Calculated properties

According to r2SCAN, Nb4V2Mo3 (P-3m1, #164) has an orbital-resolved DOS at E_F for Nb 4d (eV⁻¹ per Nb atom) of 0.69, an orbital-resolved DOS at E_F for V 3d (eV⁻¹ per V atom) of 1.24 and an orbital-resolved DOS at E_F for Mo 4d (eV⁻¹ per Mo atom) of 0.52.